G0W0@ωB97X-D3(BJ)//ωB97X-D3(BJ) predicts that gaseous Hf(NMe2)3(O2CH) (name: tris(dimethylamido)(formato)hafnium) (remark: not checked against measurements) has a vertical ionization energy from occupied level 1 (counted from the HOMO, degenerate levels as one) of 8.1 eV, a vertical ionization energy from occupied level 2 (counted from the HOMO, degenerate levels as one) of 8.4 eV, a vertical ionization energy from occupied level 3 (counted from the HOMO, degenerate levels as one) of 10.7 eV, a vertical ionization energy from occupied level 4 (counted from the HOMO, degenerate levels as one) of 11.1 eV, a vertical ionization energy from occupied level 5 (counted from the HOMO, degenerate levels as one) of 11.6 eV and a vertical ionization energy from occupied level 6 (counted from the HOMO, degenerate levels as one) of 12.2 eV.

r²SCAN+rVV10 predicts that a bilayer of GaSe-type Ga2SSe (S-Ga-Ga-Se from the bottom) on PtSe2 sliding from AbC AbbA to AbC BccB stacking (stacking written from the bottom layer up, anion sites capitalized, lattice mismatch fully accommodated by strain) (remark: not checked against measurements) has an interlayer binding energy (in AbC AbbA stacking) of 16.16 meV/Å², a ΔE_slide out of AbC AbbA stacking of 15.94 meV per unit cell, a sliding energy barrier per unit area out of AbC AbbA stacking of 1.362 meV Å⁻² and a per-cell sliding energy barrier out of AbC BccB stacking of 15.78 meV per unit cell.

ωB97M-V//r²SCAN+rVV10 gives the reaction Ga* + 3 F* + HNMe2(g) → Ga vacancy + GaF2(NMe2)(g) + HF(g) at a top Ga atom (originally bonded to 6 F) on sixfold-coordinated site on GaF₃(011̄2) (simulation cell with a 2.01 nm² cross-section parallel to the surface) (remark: r2SCAN+rVV10 missed its lab check on which materials etch) a ΔE_rxn per atom removed (overall reaction) of 4.60 eV.

LAK on r²SCAN geometries predicts that an O atom (bonded to 2 Ga and 1 Zn; 3.79 Å from the defect) at interstitial H (charge -1; as a hydroxyl; nearest metals Zn at 2.3 Å, Zn at 2.4 Å, Zn at 2.4 Å, Zn at 2.7 Å and Ga at 2.9 Å) in amorphous Ga-Zn oxide (Ga:Zn = 1:2) (remark: such values missed their lab check; a learned potential made the glass; it may ionize in a larger cell; metals trap two of the electrons, and in HSE06 such forms are almost never as stable as charge +1; includes a lasting rearrangement of the glass) has a ¹⁷O quadrupole coupling C_Q (eQV_zz/h) of 3.71 MHz.